MoO$_{2}$ adsorbed on the O-precovered (12.1 nm⁻²), Si-terminated (112) surface of tetragonal MoSi$_{2}$, surface cell area 1.24 nm²; rev-vdW-DF2 (remark: the surface itself rearranges; the layer rearranges into a higher form than its reference, and a lower one may exist; the layer has a lower arrangement that the search missed; may include a further rebuilding of the surface); minimum bond length from adsorbed-species molybdenum to surface silicon 2.41 Å; minimum Mo(ads)-Mo(surf) bond distance 3.41 Å; minimum bond length from adsorbed-species oxygen to surface silicon 1.69 Å; r$_{max}$(Mo–O), adsorbate-internal bonds 1.90 Å
MoOCl$_{3}$/Mo$_{3}$Si(110) (Si-terminated); rev-vdW-DF2; minimum bond length from adsorbed-species molybdenum to surface silicon 2.48 Å; minimum Mo(ads)-Mo(surf) bond distance 2.63 Å; minimum bond length from adsorbed-species chlorine to surface molybdenum 2.59 Å; minimum bond length from adsorbed-species chlorine to surface silicon 2.39 Å; minimum bond length from adsorbed-species oxygen to surface silicon 1.74 Å; minimum bond length from adsorbed-species oxygen to surface molybdenum 2.15 Å